Formula & Space group & Case & Theory & Result \\
\hline
intermetallic CoCu & C2/m & (100) facet, 12.3 Å thick layer & DFT (PBE) & ⟨d$_{NN}$⟩ 2.442 Å; slab thickness d between the centres of the outermost atoms 10.46 Å; minimum interatomic distance 2.371 Å \\
ordered Sn$_{0.5}$Ge$_{0.5}$Se & Pmc2$_{1}$ & two-dimensional structure, 3 layers thick & rev-vdW-DF2 & ⟨d$_{NN}$⟩ 2.637 Å; geometric thickness (center to center of the outermost atoms) 14.10 Å; average layer-to-layer distance 5.639 Å \\
In$_{3}$P$_{2}$Sb & I$\bar{4}$m2 & (100) facet, 4.3 Å thick layer & DFT (PBEsol) & ⟨d$_{NN}$⟩ 2.537 Å; slab thickness d between the centres of the outermost atoms 4.771 Å; minimum interatomic distance 2.474 Å \\
Ge3SSeTe & Cm & (010) surface, 8.0 Å film & DFT (PBE) & ⟨d$_{NN}$⟩ 2.537 Å; slab thickness d between the centres of the outermost atoms 6.442 Å \\
intermetallic Fe$_{2}$CoNi & P4/mmm & (110) facet, 6.1 Å thick layer & DFT (PBEsol) & ⟨d$_{NN}$⟩ 2.377 Å; slab thickness d between the centres of the outermost atoms 4.131 Å; minimum interatomic distance 2.324 Å \\
Cu (copper) & - & (0001) surface slab, approx. thickness 8 Å, Rh instead of the outermost Cu & DFT (PBEsol) & ⟨d$_{NN}$⟩ 2.523 Å; geometric thickness (center to center of the outermost atoms) 6.382 Å; substituent–host NN distance in the slab 2.605 Å \\
Si$_{5}$CGe$_{4}$ & R3m & (11$\bar{2}$0) facet, 5.6 Å thick layer & DFT (PBEsol) & ⟨d$_{NN}$⟩ 2.260 Å; slab thickness d between the centres of the outermost atoms 4.802 Å; minimum interatomic distance 1.593 Å \\
WGeSi & I4mm & (100) facet, 6.5 Å thick layer & DFT (PBEsol) & ⟨d$_{NN}$⟩ 2.576 Å; slab thickness d between the centres of the outermost atoms 5.120 Å; minimum interatomic distance 2.525 Å \\
intermetallic NiAgCu$_{2}$ & P2$_{1}$/m & (010) facet, 7.9 Å thick layer & DFT (PBEsol) & ⟨d$_{NN}$⟩ 2.442 Å; slab thickness d between the centres of the outermost atoms 7.105 Å; minimum interatomic distance 2.356 Å \\
ordered Hf$_{0.5}$Zr$_{0.5}$O$_{2}$ & Cmmm & (100) facet, 6.8 Å thick layer & r2SCAN meta-GGA & ⟨d$_{NN}$⟩ 1.987 Å; slab thickness d between the centres of the outermost atoms 6.351 Å; minimum interatomic distance 1.904 Å \\
Cd$_{3}$SSe$_{2}$ & Imm2 & (010) facet, 6.4 Å thick layer & DFT (PBEsol) & ⟨d$_{NN}$⟩ 2.541 Å; slab thickness d between the centres of the outermost atoms 4.586 Å; minimum interatomic distance 2.506 Å \\
Al$_{2}$NP & R$\bar{3}$m & (10$\bar{1}$0) facet, 3.6 Å thick layer & DFT (PBEsol) & ⟨d$_{NN}$⟩ 2.049 Å; slab thickness d between the centres of the outermost atoms 3.473 Å; minimum interatomic distance 1.751 Å \\